MoNiCu2(110) surface (No. 99), 7.3 Å thin film
functional: PET-OMat-S (machine-learned potential)
E_surf: 2.07 J m-2

BaLa2Se3(10-10) surface (No. 164), 15.0 Å thin film
functional: HSE12
remark: doubtful: it includes the strain energy of another functional's geometry
E_surf: 1.06 J m-2

InGa3AsSb3 (R3m), (11-20) surface, 10.8 Å film
functional: DFT-HSE06
remark: doubtful: it includes the strain energy of another functional's geometry
E_surf: 0.42 J m-2

CoNi2Au3Sn6(100) surface (No. 12), 6.3 Å thin film
functional: DFT-r2SCAN
E_surf: 1.16 J m-2

Pd4AuCu(110) surface (No. 123), 11.7 Å thin film
functional: DFT-PBEsol
E_surf: 1.82 J m-2

CoPt8(100) surface (No. 139), 12.4 Å thin film
functional: vdW-DF2
remark: doubtful: it includes the strain energy of another functional's geometry
E_surf: 1.27 J m-2

Mg6PtGa2(10-10) surface (No. 189), 20.1 Å thin film
functional: r2SCAN+D3(BJ)
E_surf: 1.11 J m-2

Ca3FeN3(001) surface (No. 63), 12.4 Å thin film
functional: MS1
remark: doubtful: it includes the strain energy of another functional's geometry
E_surf: 0.81 J m-2

RhCo2Pt (I-4m2), (100) surface, 3.7 Å film
functional: optB88-vdW
remark: doubtful: it includes the strain energy of another functional's geometry
E_surf: 2.46 J m-2

BaZrP2(11-20) surface (No. 166), 5.9 Å thin film
functional: DFT-HSE06
remark: doubtful: it includes the strain energy of another functional's geometry
E_surf: 0.99 J m-2

Sc4SnBiN2 (P-6m2), (11-20) surface, 8.3 Å film
functional: HSE12s
remark: doubtful: it includes the strain energy of another functional's geometry
E_surf: 1.24 J m-2

Zr6PdTe2(10-10) surface (No. 189), 20.0 Å thin film
functional: r2SCAN+SOC
remark: doubtful: it includes the strain energy of another functional's geometry
E_surf: 1.35 J m-2

CuIn2Sn2(110) surface (No. 15), 11.2 Å thin film
functional: PET-OMAD-S (machine-learned potential)
E_surf: 0.53 J m-2

BaMgF4 (Cmc21), (010) surface, 14.6 Å film
functional: DFT-PBEsol
E_surf: 0.32 J m-2

Pb4SnSSe4(110) surface (No. 87), 13.5 Å thin film
functional: LAK
remark: doubtful: it includes the strain energy of another functional's geometry
E_surf: 0.23 J m-2

TiVCoAl(110) surface (No. 216), 6.3 Å thin film
functional: r2SCAN+rVV10
remark: doubtful
E_surf: 2.63 J m-2

LaPd8In2(010) surface (No. 2), 18.5 Å thin film
functional: DFT-PBEsol
E_surf: 1.44 J m-2

WPtAu (P4/nmm), (110) surface, 9.8 Å film
functional: EAM (force field)
E_surf: 1.91 J m-2

Rh2Pd(0001) surface (No. 164), 6.6 Å thin film
functional: MACE-MPA-0 (machine-learned potential)
E_surf: 1.97 J m-2

Ti2Co2Al(100) surface (No. 127), 13.5 Å thin film
functional: DFT-r2SCAN
E_surf: 2.32 J m-2

Mg2MnNi3 (P63/mmc), (10-10) surface, 12.7 Å film
functional: DFT-HSE06
remark: doubtful: it includes the strain energy of another functional's geometry
E_surf: 1.33 J m-2

W4Mo4Cr(001) surface (No. 69), 13.2 Å thin film
functional: DFT-HSE06
remark: doubtful: it includes the strain energy of another functional's geometry
E_surf: 3.40 J m-2

CaV2O6 (C2/c), (001) surface, 11.1 Å film
functional: HSE12
remark: doubtful: it includes the strain energy of another functional's geometry
E_surf: 0.59 J m-2

Ag2PdF4(010) surface (No. 14), 13.1 Å thin film
functional: DFT-HSE06
remark: doubtful: it includes the strain energy of another functional's geometry
E_surf: 0.22 J m-2

CrCo2Ge(110) surface (No. 225), 6.0 Å thin film
functional: SevenNet-0 (machine-learned potential)
E_surf: 1.51 J m-2

In2AlTe4(101) surface (No. 121), 17.0 Å thin film
functional: DFT-PBEsol
E_surf: 0.29 J m-2

Pt7Au2(10-10) surface (No. 162), 8.4 Å thin film
functional: DFT-PBEsol
E_surf: 1.98 J m-2

Nb2Mo3Si10 (Fmmm), (001) surface, 11.4 Å film
functional: TM
remark: doubtful: it includes the strain energy of another functional's geometry
E_surf: 2.42 J m-2

Hf4RhPd(100) surface (No. 65), 6.9 Å thin film
functional: PET-OMat-S (machine-learned potential)
E_surf: 1.68 J m-2

PdZn8(100) surface (No. 139), 8.1 Å thin film
functional: DFT (LDA)
remark: doubtful: it includes the strain energy of another functional's geometry
E_surf: 1.72 J m-2

sphalerite ZnTe(110) surface, 8.6 Å thin film
functional: PET-OMat-S (machine-learned potential)
E_surf: 0.23 J m-2
expt.: surface energy = 0.56 J/m² ((110) face, fracture energy, fracture experiments)

LuH2O2Cl(010) surface (No. 11), 3.5 Å thin film
functional: DFT-HSE06
E_surf: 0.26 J m-2